Computed values

Calculations on the gas-phase ion-pair formation e⁻ + pyrrolidine → NC4H8⁺ (rearranged) + H⁻ + e⁻ with PBE0-D3(BJ)//ωB97X-D3(BJ) (remark: not checked against measurements) yield a thermochemical onset at 0 K of 8.38 eV.
With CCSD(T)//ωB97X-D3(BJ), we obtain for the gas-phase DEA reaction SeBr₃ + e⁻ → SeBr₂⁻ + Br (remark: not checked against measurements) a thermochemical onset at 0 K of -1.87 eV.
Calculations on dissociative ionization of gaseous SeO₂Br into SeO₂ + Br⁺ + 2 e⁻ by electron impact with PBE0-D3(BJ)//ωB97X-D3(BJ) (remark: not checked against measurements) yield a thermochemical onset at 0 K of 12.20 eV.
With r2SCAN-D4//ωB97X-D3(BJ), we obtain for dissociative electron attachment to gas-phase BClI₂ yielding Cl⁻ and BI₂ (remark: not checked against measurements) a thermochemical onset at 0 K of 1.23 eV.
Calculations on the gas-phase dissociative ionization e⁻ + AlMe2(nPr) → AlMe(nPr)⁺ + CH3 + 2 e⁻ with ωB97M-V//ωB97X-D3(BJ) (remark: not checked against measurements) yield a thermochemical onset at 0 K of 9.37 eV.
Calculations on the reaction TiF₃(OH)(g) + e⁻ → TiF₃⁻(g) + OH(g) with ωB97M-V//ωB97X-D3(BJ) (remark: not checked against measurements) yield a thermochemical onset at 0 K of 3.36 eV.
With CCSD(T)//ωB97X-D3(BJ), we obtain for the gas-phase dissociative ionization e⁻ + SiHMe(OEt)2 → SiHMe(OEt)⁺ + OEt + 2 e⁻ (remark: not checked against measurements; a structure keeps a stray imaginary mode) a thermochemical onset at 0 K of 11.54 eV.
Calculations on the gas-phase dissociative electron attachment e⁻ + As(SiMe3)Cl2 → As(SiMe3)Cl + Cl⁻ with CCSD(T)//ωB97X-D3(BJ) (remark: not checked against measurements) yield a thermochemical onset at 0 K of -0.32 eV.
Calculations on the gas-phase DEA reaction IrOCl₄ + e⁻ → IrOCl₃⁻ + Cl with B2GP-PLYP-D3(BJ)//ωB97X-D3(BJ) (remark: not checked against measurements; a ground state's spin is unsure; spin-contaminated) yield a thermochemical onset at 0 K of -2.13 eV.
Calculations on the gas-phase reaction e + W(CO)₄(N₂) → N₂⁺ + W(CO)₄ + 2e with ωB97M-V//ωB97X-D3(BJ) (remark: not checked against measurements) yield a thermochemical onset at 0 K of 16.91 eV.
Calculations on the gas-phase dissociative electron attachment e⁻ + MoCl2(NMe2) → MoCl(NMe2) + Cl⁻ with PBE0-D3(BJ)//ωB97X-D3(BJ) (remark: not checked against measurements) yield a thermochemical onset at 0 K of 0.78 eV.
With B2GP-PLYP-D3(BJ)//ωB97X-D3(BJ), we obtain for the gas-phase dissociative ionization e⁻ + PH(NMe2) → P(NMe2) + H⁺ + 2 e⁻ (remark: not checked against measurements) a thermochemical onset at 0 K of 16.69 eV.